Calculated properties

formula  system  functional  remark  result
bare (001)-oriented monoclinic HfO$_{2}$ surface  ordered monolayer of the thiol C4H10S (R-SH → RS* + H*, R = butyl, H* on a surface anion)  r2SCAN+rVV10 on rev-vdW-DF2 geometries  not checked against measurements; a small difference, which magnifies errors  reaction energy per added molecule (on going from 2.53 to 3.79 per nm², negative if favourable) -1.9 eV
pristine (110) facet of W  ordered monolayer of the phosphonic acid C12H27O3P (R-PO(OH)2 → RPO3* + H2, R = dodecyl)  rev-vdW-DF2  not checked against measurements; a small difference, which magnifies errors  reaction energy per added molecule (on going from 3.54 to 4.04 per nm², negative if favourable) -4.8 eV; reaction energy per added molecule (on going from 4.04 to 4.72 per nm², negative if favourable) -4.6 eV
clean (110) surface of molybdenum  inhibitor layer of CF3C2H4SH (bound by CF3C2H4SH → C3H4SF3* + ½ H2), 1.54 nm² surface unit cell  RPBE//r2SCAN+rVV10  r2SCAN+rVV10 missed its lab check on layers' densities and losses; its electronic state is in doubt  reaction energy per added molecule (from 3.9 to 4.6 per nm²) -0.81 eV; reaction energy per added molecule (from 4.6 to 5.2 per nm²) 0.36 eV; reaction energy per added molecule (from 5.2 to 5.9 per nm²) 0.75 eV; reaction energy per added molecule (from 5.9 to 6.5 per nm²) 5.45 eV
clean (111) surface of copper  inhibitor layer of butylphosphonic acid (bound by BuPO3H2 → PC4H10O3* + ½ H2), 1.48 nm² surface unit cell  optB88-vdW//r2SCAN+rVV10  r2SCAN+rVV10 missed its lab check on layers' densities and losses  reaction energy per added molecule (from 0 to 0.7 per nm²) -1.19 eV; reaction energy per added molecule (from 0.7 to 1.3 per nm²) -1.69 eV; reaction energy per added molecule (from 1.3 to 2 per nm²) -2.14 eV; reaction energy per added molecule (from 2 to 2.7 per nm²) -1.85 eV; reaction energy per added molecule (from 2.7 to 3.4 per nm²) -1.75 eV; reaction energy per added molecule (from 3.4 to 4 per nm²) -1.70 eV
amorphous SiO2 with 4.1 OH per nm²  inhibitor layer of pyridine (bound by pyridine → pyridine*), 1.45 nm² cell  ωB97M-V//r2SCAN+rVV10  r2SCAN+rVV10 missed its lab check on layers' densities and losses; one patch of a glass that a learned potential made; the slab has a lower form; this layer may not form  reaction energy per added molecule (from 0 to 0.7 per nm²) -1.12 eV; reaction energy per added molecule (from 0.7 to 1.4 per nm²) -0.88 eV
amorphous Al$_{2}$O$_{3}$ with 7.2 OH/nm²  inhibitor layer of tris(dimethylamino)(methyl)silane (bound by SiMe(NMe2)3 + H* → SiC5H15N2* + C2H7N), 1.11 nm² surface unit cell  HSE06-D3(BJ)//r2SCAN+rVV10  r2SCAN+rVV10 missed its lab check on layers' densities and losses; one patch of a glass that a learned potential made; the full layer is bonded otherwise than a lone molecule; the slab has a lower form  reaction energy per added molecule (from 0.9 to 1.8 per nm²) -1.48 eV; reaction energy per added molecule (from 1.8 to 2.7 per nm²) -0.33 eV
bare TiN(100) surface  inhibitor layer of butylamine (bound by BuNH2 → C4H10N* + ½ H2), 1.78 nm² surface unit cell  optB88-vdW//r2SCAN+rVV10  r2SCAN+rVV10 missed its lab check on layers' densities and losses; its electronic state is in doubt  reaction energy per added molecule (from 5.6 to 6.2 per nm²) 0.07 eV